Calculated properties

Within DFT (PBEsol), BeZn4S5 (beryllium zinc sulfide) (I-4m2) is found to have a K_0 of 82 GPa.